{"formula": "amorphous indium-gallium oxide (3:1 In:Ga)", "case": "In atom (bonded to 6 O; 3.88 Å from the defect) at interstitial H (charge -1; as a hydroxyl; nearest metals In at 2.6 Å, In at 2.6 Å, In at 2.6 Å, In at 2.8 Å and In at 3.1 Å)", "xc": "r²SCAN", "remark": "not checked against measurements; a learned potential made the glass; it may ionize in a larger cell; metals trap two of the electrons, and in HSE06 such forms are almost never as stable as charge +1; includes a lasting rearrangement of the glass; without the cell's charged background, about 0.2 eV higher per unit of positive charge; with the core hole its sign may differ", "initial-state In 1s binding-energy shift (relative to its element's mean in the defect-free film) [eV]": -0.30, "initial-state In 1s binding-energy shift (relative to the same atom without the defect) [eV]": -0.47}
{"formula": "amorphous In-Ga-Zn oxide (In:Ga:Zn = 10:1:1)", "case": "In atom (bonded to 5 O; 3.52 Å from the defect) at an O vacancy (charge +2; the missing O was bonded to 3 In and 1 Zn; nearest metals In at 2.5 Å, In at 2.5 Å, In at 2.6 Å, Zn at 2.7 Å and In at 3.3 Å)", "xc": "r²SCAN", "remark": "not checked against measurements; a learned potential made the glass; without the cell's charged background, about 0.2 eV higher per unit of positive charge; with the core hole its sign may differ", "initial-state In 1s binding-energy shift (relative to its element's mean in the defect-free film) [eV]": -0.11, "initial-state In 1s binding-energy shift (relative to the same atom without the defect) [eV]": -0.07}
{"formula": "amorphous In2O3", "case": "In atom (bonded to 6 O; 2.87 Å from the defect) at interstitial H (charge +1; as a hydroxyl; nearest metals In at 2.9 Å, In at 2.9 Å, In at 2.9 Å, In at 3.1 Å and In at 3.1 Å)", "xc": "r²SCAN", "remark": "not checked against measurements; a learned potential made the glass; without the cell's charged background, about 0.2 eV higher per unit of positive charge; with the core hole its sign may differ", "initial-state In 1s binding-energy shift (relative to its element's mean in the defect-free film) [eV]": 0.23, "initial-state In 1s binding-energy shift (relative to the same atom without the defect) [eV]": 0.11}
{"formula": "amorphous In-Ga-Zn-O (In:Ga:Zn = 4:2:3)", "case": "In atom (bonded to 6 O; 3.41 Å from the defect) at an O vacancy holding one H (charge +1; as H on metal; the missing O was bonded to 2 In and 1 Ga; nearest metals Ga at 1.6 Å, In at 2.1 Å, In at 2.9 Å, In at 3.1 Å and Ga at 3.2 Å)", "xc": "r²SCAN", "remark": "not checked against measurements; a learned potential made the glass; without the cell's charged background, about 0.2 eV higher per unit of positive charge; with the core hole its sign may differ", "initial-state In 1s binding-energy shift (relative to its element's mean in the defect-free film) [eV]": -0.08, "initial-state In 1s binding-energy shift (relative to the same atom without the defect) [eV]": -0.05}